DFT results

With PBEsol, we obtain for the band of the antisymmetric Si-O stretch of O bonded to two Si (one mode per cell) at the reacting site before the step O-SiMe3* + ZrCl4 → O-ZrCl3* + SiMe3Cl (earlier: SiMe3(NMe2) binds at O-H and loses NMe2 as HNMe2) on hydroxylated (101) face of α-cristobalite SiO2 with 4.9 OH nm⁻² present as single silanols (1.6 nm² surface cell) (remark: not checked against measurements) a surface-normal component of the infrared intensity per cell of 350 km/mol.

With r2SCAN ΔSCF on r2SCAN+rVV10 geometries, we obtain for an N atom (bonded to N and C, and to Hf of the surface) of intact adsorbed benzotriazole on clean (-111)-oriented monoclinic HfO2 surface (at a coverage of 0.76/nm²) (remark: not checked against measurements; at best metastable, as a reacted form is lower; less sure, as electrons probably drifted into a level that the hole pulls down) a core-level N 1s binding-energy shift (relative to N bonded to N and C in gaseous benzotriazole) of 0.91 eV and a final-state (screening) part of the N 1s shift (relative to N bonded to N and C in gaseous benzotriazole) of -1.53 eV.